Computed values

compound & symmetry & system & functional & remark & result \\
\hline
NiZnTe & #216 & - & PBEsol & - & electronic density of states near the Fermi level (within about 0.2 eV) 0.292 states/eV per atom; average Fermi velocity 5.499 10⁵ m/s; G_Hill 32.86 GPa; E_VRH 89.17 GPa; elastic tensor component C11 141.7 GPa; elastic tensor component C12 85.08 GPa \\
VMo3N4 & #187 & shear strain of +3.6% between the [0001] and [1-100] directions & rev-vdW-DF2 & - & electronic density of states near the Fermi level (within about 0.2 eV) 0.373 states/eV per atom; strain-induced change in total energy 9.357 meV atom⁻¹; tangential stress 8.661 GPa \\
Nb5VMo2 & C2 & - & r2SCAN+rVV10 & - & electronic density of states near the Fermi level (within about 0.2 eV) 0.992 states/eV per atom \\
AgIn2Ga & Cm & on the lattice of AgIn2Sn & HISS & - & electronic density of states near the Fermi level (within about 0.2 eV) 0.382 states/eV per atom; average Fermi velocity 10.16 10⁵ m/s \\
ScTaIr2 & #65 & - & HSE06 & - & electronic density of states near the Fermi level (within about 0.2 eV) 0.518 states/eV per atom; average Fermi velocity 5.250 10⁵ m/s \\
Ba2IrZnO6 & #225 & biaxially strained by +2% in the (001) plane & LDA & not the ground state & electronic density of states near the Fermi level (within about 0.2 eV) 0.633 states/eV per atom; DOS spin polarization near E_F 16.66 %; largest atomic spin magnetic moment 0.983 μ_B \\
Ti3Ir2Ga3 & #189 & - & PBEsol & - & electronic density of states near the Fermi level (within about 0.2 eV) 0.426 states/eV per atom; G_Hill 77.18 GPa; E_VRH 200.1 GPa; elastic tensor component C11 250.4 GPa; elastic tensor component C12 136.9 GPa; elastic tensor component C13 103.1 GPa \\
Zr4GeSi & #97 & (100)-plane biaxial strain: -4.5%, cell clamped out of plane & HISS & - & electronic density of states near the Fermi level (within about 0.2 eV) 0.308 states/eV per atom; strain-induced change in total energy 92.96 meV atom⁻¹; half-trace of the in-plane stress tensor (compression negative) -18.86 GPa \\